{"formula": "one HF molecule on free-standing graphene with a V2 defect whose 4 edge carbons are exchanged for N", "case": "at the top of the permeation barrier", "xc": "r²SCAN+rVV10", "hole enlargement (displacement away from the guest in the sheet plane, averaged over the nearest atoms) [angstrom]": 0.09, "maximal single-atom displacement in the host sheet [angstrom]": 0.64, "energy cost of deforming the sheet [eV]": 1.28, "total magnetic moment μ_tot (spin contribution) [μ_B]": 0.00}
{"formula": "one Ne atom on free-standing monolayer h-BN with a divacancy", "case": "at the in-pore minimum", "xc": "r²SCAN+rVV10", "pore expansion, average in-plane shift of the nearest N atoms away from the guest [angstrom]": 0.00}